First-principles data

Within hybrid DFT (HSE06), the (11-20) surface of MoMnGaC (P-3m1) (7.4 Å film) is found to have a work function of 4.08 eV.